Simulation summary

TiO$_{2}$:Al,Li (rutile, 1 Al_Ti + 1 Li_i in 16 f.u.), most stable configuration found, cell and ions fully relaxed, Cm symmetry, ideal rutile axes (a ≤ b); PBEsol on r2SCAN+rVV10 geometries (remark: this method missed its lab check; the rutile cell can't hold a distortion that may lower it); aa component of the electronic dielectric tensor: 6.59; ε^∞_bb: 6.60; c-axis electronic dielectric constant: 8.00
rock-salt MgO with 1 Be for Mg in 16 formula units, (111) film at +1% biaxial strain, space group Cm, pseudocubic axes a ≤ b ≤ c; PBEsol on r2SCAN+rVV10 geometries (remark: this method missed its lab check); aa component of the electronic dielectric tensor: 3.19; ε^∞_bb: 3.20; c-axis electronic dielectric constant: 3.20
anatase TiO2 with 5 Ge for Ti in 8 formula units, one quasi-random cell, stress-free, space group P2, the ideal anatase cell's axes a ≤ b; PBEsol on r2SCAN+rVV10 geometries (remark: this method missed its lab check); aa component of the electronic dielectric tensor: 4.91; ε^∞_bb: 4.91; c-axis electronic dielectric constant: 4.99
perovskite SrTiO3, (111) film at 0% biaxial strain, space group Cc, pseudocubic axes a ≤ b ≤ c; PBEsol (remark: the same calculation in PBEsol on the r2SCAN+rVV10 structure missed its lab check; its symmetry isn't settled); aa component of the electronic dielectric tensor: 6.15; ε^∞_bb: 6.18; c-axis electronic dielectric constant: 6.16
perovskite SrTiO3 with 1 La for Sr and 1 Al for Ti in 4 formula units, lowest arrangement found, (110) film clamped to the lattice of SrRuO3, space group P1, pseudocubic axes a ≤ b; PBEsol on r2SCAN+rVV10 geometries (remark: this method missed its lab check; for one orientation of the dopants; its symmetry isn't settled); aa component of the electronic dielectric tensor: 5.78; ε^∞_bb: 5.67; c-axis electronic dielectric constant: 5.74
anatase (TiO$_{2}$)_8 containing 3 substitutional Si at Ti positions, single SQS, zero stress, space group P2, ideal anatase axes with a ≤ b; LDA (remark: the same calculation in PBEsol on the r2SCAN+rVV10 structure missed its lab check); aa component of the electronic dielectric tensor: 5.46; ε^∞_bb: 5.46; c-axis electronic dielectric constant: 5.47
perovskite SrTiO3 with 1 Cd for Sr in 8 formula units, stress-free, space group P-4m2, pseudocubic axes a ≤ b ≤ c; LDA (remark: the same calculation in PBEsol on the r2SCAN+rVV10 structure missed its lab check); aa component of the electronic dielectric tensor: 6.43; ε^∞_bb: 6.43; c-axis electronic dielectric constant: 6.59
Ruddlesden-Popper Sr2TiO4, (001) film at -1% biaxial strain, space group I4/mmm, the ideal Ruddlesden-Popper cell's axes a ≤ b; PBEsol (remark: the same calculation in PBEsol on the r2SCAN+rVV10 structure missed its lab check); aa component of the electronic dielectric tensor: 5.16; ε^∞_bb: 5.16; c-axis electronic dielectric constant: 4.81